Computed values

formula & symmetry & theory & result \\
\hline
Li2SrNb2O7 & I4/mmm & DFT-r2SCAN & hole mass (in the ab plane) 2.3 m_e; hole mass (along c) 6.5 m_e \\
Ag₂PbAuCl₆ & #2 & r2SCAN+rVV10 & hole mass (at 15° from [10−1]) 3.3 m_e; hole mass (at 11° from the normal to the ac plane) 7.8 m_e; hole mass (at 9° from [101]) 17 m_e \\
Rb₂ThSnTe₄ & #10 & r2SCAN+rVV10 & hole mass (at 5° from a) 0.33 m_e; hole mass (along b) 1.4 m_e; hole mass (at 5° from the normal to the ab plane) 3.5 m_e \\
HfTi₂Pd₄Sb₄ & #121 & DFT-r2SCAN & hole mass (in the ab plane) 0.87 m_e; hole mass (along c) 0.95 m_e \\
PdSe₈Cl₂ & #61 & r2SCAN+rVV10 & hole mass (along c) 1.8 m_e; hole mass (along a) 2.2 m_e; hole mass (along b) 2.6 m_e \\
C₁₂H₂₁BrO₃ & #2 & r2SCAN+rVV10 & hole mass (at 6° from b) 9.5 m_e; hole mass (at 17° from a) 31 m_e; hole mass (at 7° from the normal to the ab plane) 46 m_e \\
BaSr₂MgSe₄ & #63 & r2SCAN+rVV10 & hole mass (along c) 0.54 m_e; hole mass (along a) 2.0 m_e; hole mass (along b) 2.2 m_e \\
KNa₂Sn₂Cl₇ & #44 & r2SCAN+rVV10 & hole mass (along a) 0.26 m_e; hole mass (along c) 0.33 m_e \\
NiFeSe4 & P21/c & DFT-r2SCAN & hole mass (along b) 1.4 m_e; hole mass (at 12° from the normal to the ab plane) 1.7 m_e; hole mass (at 12° from a) 4.5 m_e \\
Y₆CrGe₂S₁₄ & #1 & DFT-r2SCAN & hole mass (at 20° from [1−11]) 10 m_e; hole mass (at 15° from b) 25 m_e \\
K2PaV2O7 & C2/m & r2SCAN+U & hole mass (along b) 1.2 m_e; hole mass (at 5° from c) 2.9 m_e; hole mass (at 5° from the normal to the bc plane) 6.8 m_e \\
Ba₂MnSi₂O₇Cl & #100 & r2SCAN+U & hole mass (in the ab plane) 45 m_e; hole mass (along c) 1.4 m_e \\
Ba₃PaV₂O₉ & #8 & r2SCAN+U & hole mass (along a) 1.4 m_e; hole mass (along b) 3.8 m_e; hole mass (along c) 6.9 m_e \\
Nb₂Co₂AlBi & #122 & DFT-r2SCAN & hole mass (in the ab plane) 0.78 m_e; hole mass (along c) 2.0 m_e \\
TlPtH2Cl8 & C2/m & r2SCAN+rVV10 & hole mass (at 5° from c) 4.8 m_e; hole mass (at 5° from the normal to the bc plane) 34 m_e; hole mass (along b) 34 m_e \\
Mg₂ScMoO₆ & #1 & r2SCAN+U & hole mass (at 16° from [10−1]) 4.9 m_e; hole mass (at 21° from b) 8.0 m_e \\